{"compound": "Cu substituting for Si at the Σ3 (112)[1-10] symmetric tilt grain boundary in fluorite CoSi2", "system": "0.96 solute atoms per nm²", "method": "RPBE", "remark": "not checked against measurements", "segregation energy from the same sort of site in bulk CoSi2 (negative if bound) at the most stable site [eV]": -1.06}